ωB97M-V//r2SCAN+rVV10 run on Si(100)-(2×1):H,OH in which every dimer carries one OH and one H and every OH sits on the same side of the row, etch step (*Si)2(*SiH)Si(OH) + HF(g) + HF(g) → (*Si)2SiF(OH) + *SiH2 + HF(g) (HF breaking the Si-Si dimer bond, with a second HF as the proton's relay), 1.18 nm² supercell (remark: not checked against measurements; the surface is metastable, as it has a lower form) finished: E_coads of both molecules before reaction (negative if bound) = -1.33 eV, ΔE (separated reactants → separated products) = -1.52 eV, ΔE (separated reactants → separated products, best site) = -1.58 eV, energy of reaction from the isolated reactants to the adsorbed products, without desorption = -1.99 eV, product desorption energy = 0.47 eV
harmonic transition-state theory on r2SCAN+rVV10//rev-vdW-DF2 run on the reaction N2* → 2 N* on Rh(211) precovered with 9.4 NH per nm², 1.07 nm² cell (remark: the same calculation in rev-vdW-DF2 missed its lab check on clean surfaces' barriers; the layer rearranges into a higher form than its reference, and a lower one may exist; the barrier may be too high, as the path starts above the reactants' lowest state; the slab's lower magnetic state isn't used) finished: log10 kb (s⁻¹ per site, unit coverages) at 300 °C = 4.3
r2SCAN run on amorphous In-Zn oxide (In:Zn = 2:1), O atom (bonded to 1 In and 3 Zn; 2.59 Å from the defect) at interstitial H (charge -1; as H on metal; nearest metals In at 1.8 Å, Zn at 2.2 Å, Zn at 2.5 Å, In at 2.7 Å and In at 3.0 Å) (remark: not checked against measurements; a learned potential made the glass; usually not the lowest form at this charge; includes a lasting rearrangement of the glass; without the cell's charged background, about 0.2 eV higher per unit of positive charge; with the core hole its sign may differ) finished: initial-state contribution to the O 1s binding energy shift from the average over O atoms in the defect-free film = 0.00 eV, initial-state O 1s core-level binding energy shift relative to the same atom in the defect-free structure = 0.03 eV
r2SCAN+rVV10 + harmonic transition-state theory on rescaled rev-vdW-DF2 geometries and vibrations run on C in-diffusion at Al-terminated Al₃Ta(110), C coverage 1.4 atoms/nm², from the most stable surface site to the most stable subsurface site up to 2.15 Å deep (remark: not checked against measurements) finished: log₁₀ rate constant (s⁻¹) at 200 °C = 0.7, log₁₀ rate constant (s⁻¹) at 300 °C = 2.8, log₁₀ rate constant (s⁻¹) at 400 °C = 4.4
r2SCAN+rVV10 run on GeS₂ (amorphous), one CH4 molecule, single-cell bottleneck, center-to-nearest-atom distance 2.02 Å in the pristine glass, closest approach 2.69 Å between H and S, evaluated at the transition state (remark: a learned potential made the glass; the top is approximate, as no saddle converged) finished: rigid-host harmonic frequency ω of guest mode 7 (in descending order of frequency) = 1320 cm^-1, rigid-host harmonic frequency ω of guest mode 8 (in descending order of frequency) = 1300 cm^-1, rigid-host harmonic frequency ω of guest mode 9 (in descending order of frequency) = 1290 cm^-1, rigid-host harmonic frequency ω of guest mode 10 (in descending order of frequency) = 300 cm^-1, rigid-host harmonic frequency ω of guest mode 11 (in descending order of frequency) = 260 cm^-1, rigid-host harmonic frequency ω of guest mode 12 (in descending order of frequency) = 230 cm^-1
ωB97M-V/C-PCM//B3LYP-D4 run on aqueous cleavage of the Si-C bond of Si(OH)-CH2 at a corner of the cage Si4(CH2)6, whose other corners bear H (a cluster model of SiC) by acid hydrolysis with H3O⁺, microsolvated by 3 extra waters, 1 mol/L etchant, direct reaction without forming an adduct, not the most favorable path found (remark: this method missed its lab check; probably too high, as the hydronium must stay beside the bond) finished: largest free energy barrier at 25 °C measured from the reactants or any preceding minimum = 170.6 kJ/mol
r2SCAN run on GaAlAs₂ in the P-4m2 structure with 12.5% Zn occupancy of the Al sublattice (1.4×10²¹ cm⁻³), ordered alloy host, periodically repeated neutral impurities of -42m point symmetry, r2SCAN lattice of the dopant-free host (remark: not checked against measurements) finished: average bond length around Zn = 2.442 angstrom, displacement Δr of Zn relative to the host lattice site = 0.00 angstrom, mean radius R1 of the replaced atom's first coordination shell in the dopant-free host = 2.454 angstrom
DD-PBE0 on HSE06 geometries run on monoclinic ZrO2 (P21/c), Hf on Zr's site next to Mg on Zr's site, charge -1, spin 1/2, about C1 symmetry, nucleus: Hf with 7 O at 2.05 to 2.23 Å, part of the defect, 2.23 Å from the atom with the most spin (remark: this charge is never the stable one; the isotropic part lacks core polarization) finished: ¹⁷⁷Hf Fermi contact hyperfine interaction = -16.1 MHz, ¹⁷⁷Hf dipolar HFC A_dip (A∥ = A_iso + 2A_dip) = -0.69 MHz
ωB97M-V//ωB97X-D3(BJ) run on gas-phase reaction GeH₃I + HI → GeH₂I₂ + H₂ finished: κ_Eck at 100 °C for the highest-lying TS = 1.5, κ_Eck at 200 °C for the highest-lying TS = 1.3, κ_Eck at 300 °C for the highest-lying TS = 1.2, κ_Eck at 400 °C for the highest-lying TS = 1.1
HSE06 run on wurtzite aluminium nitride (#186), O substituting for N complexed with Zr substituting for Al, charge +1, spin 1/2, about Cs symmetry, nucleus: Al with 4 N at 1.86 to 1.90 Å, 3.19 Å from the atom with the most spin, mean of 2 alike finished: ²⁷Al nuclear quadrupole coupling constant (NQCC) = -2.74 MHz, asymmetry parameter η = 0.58, N↑ − N↓ in the atom's Voronoi cell = 0.006 electrons, s-orbital spin population in the atom's PAW sphere = 0.002 electrons, PAW-sphere p spin population of the atom = 0.002 electrons
binary-encounter-Bethe (BEB) theory on G0W0 levels//ωB97X-D3(BJ) run on gaseous In(OH)(Me-amd)2, name: bis(N,N'-dimethylacetamidinato)(hydroxo)indium (remark: not checked against measurements) finished: electron-impact total ionization cross section (TICS) at 8 eV = 0.0711 Å², electron-impact total ionization cross section (TICS) at 10 eV = 0.929 Å², electron-impact total ionization cross section (TICS) at 12 eV = 2.60 Å², electron-impact total ionization cross section (TICS) at 15 eV = 6.14 Å², electron-impact total ionization cross section (TICS) at 20 eV = 14.2 Å², electron-impact total ionization cross section (TICS) at 30 eV = 26.0 Å²
r2SCAN run on W (wolfram) (#229), ordered alloy with Nb substituting for 1 of 16 W atoms, W₁₅Nb (Pm-3m), neutral cell, [100] uniaxial tension with lateral and shear stresses relaxed finished: true stress at 15% tensile strain = 32.5 GPa, true stress at 17.5% tensile strain = 32.6 GPa, true stress at 18.8% tensile strain = 32.1 GPa, true stress at 20% tensile strain = 31.1 GPa